* β-Ga2O3 (space group C2/m), Fe on Ga's site next to interstitial H, charge +1, spin 5/2, on the Ga site with 6 O at a mean 2.00 Å, about Cs symmetry, nucleus: O with 2 Ga at 1.84 to 1.96 Å and 1 Fe at 1.92 Å, 1.92 Å from the atom with the most spin, mean of 2 alike: HSE net p spin on the atom (in its PAW sphere) 0.124 electrons
* zinc monoxide, gallium-on-zinc substitution paired with a missing zinc atom, charge +1, spin 1, about Cs symmetry, nucleus: O with 3 Zn at 1.89 to 1.91 Å, 3.49 Å from the atom with the most spin: HSE net p spin on the atom (in its PAW sphere) 0.036 electrons
* m-hafnium(IV) oxide, interstitial hafnium, charge +1, spin 1/2, about C1 symmetry, nucleus: O with 5 Hf at 2.15 to 2.47 Å and 1 O at 2.43 Å, 2.47 Å from the atom with the most spin: HSE net p spin on the atom (in its PAW sphere) 0.002 electrons
* bixbyite In2O3 (space group Ia-3), F on O's site next to Mg on In's site, charge +1, spin 1/2, on the In site with 6 O at a mean 2.18 Å, about C1 symmetry, nucleus: O with 4 In at 2.14 to 2.30 Å, 2.7 Å from the atom with the most spin: HSE net p spin on the atom (in its PAW sphere) 0.076 electrons
* cubic boron nitride (space group F4̄3m, no. 216), missing boron atom, charge -1, spin 1, about Cs symmetry, nucleus: N with 3 B at 1.51 to 1.52 Å, with the most spin, mean of 2 alike: HSE net p spin on the atom (in its PAW sphere) 0.440 electrons
* monoclinic indium gallium zinc oxide (space group P2/m, no. 10), missing gallium atom paired with the hydrogen interstitial, Ga and Zn ordered in rows, charge -1, spin 1/2, about C1 symmetry, nucleus: O with 1 Ga at 1.89 Å and 1 Zn at 2.00 Å, with the most spin: HSE (remark: this charge is never the stable one) net p spin on the atom (in its PAW sphere) 0.650 electrons
* beta-trisilicon tetranitride, chromium-on-silicon substitution, charge 0, spin 1, about Cs symmetry, nucleus: N with 2 Si at 1.73 Å and 1 Cr at 1.83 Å, 1.83 Å from the atom with the most spin: HSE net p spin on the atom (in its PAW sphere) -0.008 electrons
* α-quartz silicon(IV) oxide, hafnium-on-silicon substitution paired with interstitial oxygen, charge -1, spin 1/2, about C1 symmetry, nucleus: O with 1 Si at 1.68 Å and 1 Hf at 2.05 Å, part of the defect, 2.05 Å from the atom with the most spin: HSE net p spin on the atom (in its PAW sphere) 0.382 electrons
* aluminium nitride, hydrogen interstitial, charge 0, spin 1/2, about C3v symmetry, nucleus: N with 4 Al at 1.88 to 1.92 Å and 1 H at 2.11 Å, 2.11 Å from the atom with the most spin, mean of 3 alike: HSE (remark: this charge is never the stable one) net p spin on the atom (in its PAW sphere) 0.044 electrons
* Si2N2O (space group Cmc21), B on Si's site, charge 0, spin 1/2, about C1 symmetry, nucleus: N with 1 B at 1.56 Å and 2 Si at 1.72 Å, 2.6 Å from the atom with the most spin: HSE net p spin on the atom (in its PAW sphere) 0.033 electrons
* monoclinic zirconium(IV) oxide, germanium-on-zirconium substitution, charge -1, spin 1/2, about C1 symmetry, nucleus: O with 3 Zr at 2.10 to 2.17 Å, 2.57 Å from the atom with the most spin: HSE (remark: this charge is never the stable one) net p spin on the atom (in its PAW sphere) 0.046 electrons
* anatase TiO2 (space group I41/amd), N on O's site, charge +2, spin 1/2, about Cs symmetry, nucleus: O with 3 Ti at 1.90 to 1.98 Å, 2.69 Å from the atom with the most spin, mean of 2 alike: HSE (remark: this charge is never the stable one) net p spin on the atom (in its PAW sphere) 0.013 electrons
* HfZrO4 (space group Pc), vacancy of O next to a vacancy of Zr, polar orthorhombic phase, Hf and Zr in alternate (001) planes, charge -3, spin 1/2, on the O site with 1 Hf and 2 Zr at a mean 2.11 Å, about C1 symmetry, nucleus: O with 2 Hf at 2.13 to 2.22 Å and 2 Zr at 2.13 to 2.26 Å, 5.59 Å from the atom with the most spin: HSE net p spin on the atom (in its PAW sphere) 0.004 electrons
* diamond cubic Si (space group Fd-3m), C on Si's site next to interstitial N, charge 0, spin 1/2, about C1 symmetry, nucleus: N with 3 Si at 1.73 to 1.79 Å, part of the defect, 1.73 Å from the atom with the most spin: HSE net p spin on the atom (in its PAW sphere) 0.008 electrons
* tetragonal hafnium(IV) silicate (space group I4₁/amd, no. 141), missing hafnium atom, charge +2, spin 1, about C2 symmetry, nucleus: O with 1 Si at 1.70 Å and 1 Hf at 2.34 Å, with the most spin, mean of 2 alike: HSE (remark: the state is in doubt) net p spin on the atom (in its PAW sphere) 0.697 electrons